## V7Sn (I4/mmm, #139)
DFT (r2SCAN) results
normalized volume derivative of the magnetic moment, (V/M)(dM/dV): 5.48
modulus of hydrostatic compression: 142 GPa